First-principles data

## MgGeSi2P4 (space group #82)
PBE results
mean density of states in a window of roughly ±0.2 eV centred on E_F: 0.187 states/eV per atom

## Ga6Al2TeSe7 (space group P3m1), -0.5% biaxial strain in the (10-10) plane
r²SCAN+D3(BJ) results
V/N: 25 Å³/atom